the LaMg(110) (Pm3̄m)/LaPt₂(110) (Fd3̄m) interface was studied in r2SCAN+rVV10, where its work of separation equals 2.74 J m-2, its shortest interatomic distance across the interface equals 2.65 Å and its work function difference (LaMg minus LaPt₂) equals -0.01 eV.

I4/mmm MoSi2(001) on Fdd2 PtF4(110) was studied in r2SCAN+rVV10 (remark: this method failed a lab check: work of separation), where its work of separation equals 3.23 J m-2.